Task: estimate the LDA result for In2Te5 [I4/m, No. 87].
Answer: Debye temperature (elastic) 166.5 K

Q: What does PBE give for NaLaHf2Se6 [Amm2, No. 38]?
A: The ρ is 5.750 g/cm3, the mean nearest-neighbour (NN) spacing is 2.680 Å, the lattice parameter a is 10.41 Å, the unit cell dimension b is 7.241 Å, the lattice parameter c is 7.605 Å and the avg. NN distance at the Se site (2 neighbors) is 2.630 Å.

Task: estimate the r2SCAN+SOC result for AuCu3-type ScIn3 [Pm-3m].
Answer: density of states within about 0.2 eV of the Fermi energy 0.467 states/eV per atom, Voigt–Reuss–Hill shear modulus 25.04 GPa, Young's modulus E in the Hill approximation 66.49 GPa, elastic stiffness c11 102.1 GPa, elastic stiffness c12 45.33 GPa and elastic stiffness c44 23.03 GPa

Q: What does PBE give for Sc2Ge2O7 [C2/c, No. 15]?
A: The me* is 0.59 m_e.